Q: What does AM05 give for In1 Sb1 (Cmcm) (+3.6% equibiaxial strain in (010), other strain components zero)?
A: The near-Fermi-level density of states (DOS, window half-width ≈ 0.4 eV) is 0.460 states/eV per atom.